Calculations on PdNi2Si2 (I4/mmm) (at 6 GPa) with DFT (r2SCAN) yield a volume of 13 Å³/atom.
With DFT (r2SCAN), we obtain for tetragonal Ti2Fe (I4/mmm) (biaxial ε_∥ = +1.5%, (110) plane) a volume of 14 Å³/atom.
Calculations on orthorhombic ordered Cd0.25Hg0.25Zn0.5S (Ama2) with DFT (PBEsol) yield a mean electron effective mass of 0.11 m_e.
With DFT (PBEsol), we obtain for triclinic InAu3O6 (P-1) (remark: doubtful: it relaxed to a cell whose proportions differ from the given one's by over 8%) a bulk modulus of 110 GPa.
With hybrid DFT (HSE06), we obtain for tetragonal Ti8Co3Ag (P4/mmm) a density of states within about 0.4 eV of the Fermi level of 0.519 states/eV per atom, a spin polarisation near the Fermi level of 10.57 % and a largest spin moment on one atom of 1.604 μB.
Calculations on cubic LuCr4Cu3O12 (Im-3) with hybrid DFT (HSE06) (remark: doubtful) yield a largest spin moment on one atom of 2.267 μB.
With PET-MAD-S 1.6 (machine-learned potential), we obtain for orthorhombic Sr3Cd2Sn2 (Immm) a lowest optical phonon at the zone centre (negative if imaginary) of 40.72 cm⁻¹.
With DFT (r2SCAN), we obtain for Sr2AlBiO6 (I4/m) (remark: doubtful) a hole mass (harmonic mean over directions) of 1.276 m_e.